Calculated properties

ordered Si₀.₅Ge₀.₅S₂ (P2₁)
functional: HSE06+D3
length of lattice vector a: 5.947 Å
unit cell dimension b: 8.026 Å
unit cell dimension c: 6.394 Å
mass per unit volume: 2.559 g/cm^3
average nearest-neighbor distance: 2.140 Å
β (conventional cell): 103.2 degrees